Calculated properties

orthorhombic Li4ZnN2 (Immm) (spin-paired calculation) was studied in r2SCAN, where its shear modulus equals 24 GPa and its Young's modulus equals 63 GPa.

Within r2SCAN, half-Heusler MnIrSb (F-43m) is found to have a magnetic moment of 0.0 μB/atom. Experiment gives it a saturation moment per atom of 1.27 μB (C1_b half-Heusler).

Within r²SCAN+rVV10, tetragonal ReCl5 (I4/m) is found to have a density of 4.14 g/cm³, an energy above competing phases of 115 meV/atom and a cohesive energy of 3.17 eV/atom. As measured, ReCl5 (monoclinic, P21/c) has a density of 3.9 g/cm³.

LaIrAs (I41md) was studied in r2SCAN, where its volume equals 22 Å³/atom.

orthorhombic RbPbSbF6 (Imm2) was studied in r²SCAN+rVV10, where its density equals 5.71 g/cm³, its energy above competing phases equals 109 meV/atom and its cohesive energy equals 3.94 eV/atom.

orthorhombic Cs2TiS3 (Cmcm) was studied in HSE06, where its calculated least direct gap equals 2.23 eV.

hexagonal Sc3Ti2Ga3 (P6_3/mcm) was studied in PBE, where its calculated band gap equals 0.0 eV.

Ba2CrWO6 (I4/mmm) was studied in r²SCAN+U, where its density equals 7.30 g/cm³.

monoclinic GdCu2I5 (C2/c) was studied in r²SCAN+rVV10, where its volume equals 34 Å³/atom.

Within r2SCAN, RhSbO4 (I41md) is found to have a formation energy of -1.3 eV/atom.

orthorhombic Ti5GeSi2 (Cmcm) was studied in PBE, where its density equals 4.85 g/cm³, its energy above competing phases equals -1 meV/atom, its cohesive energy equals 5.66 eV/atom and its states at Fermi level equals 0.57 per eV per atom.

Within r2SCAN, orthorhombic ThTe2Se (Pmmn) (spin-paired calculation) is found to have a volume of 35 Å³/atom.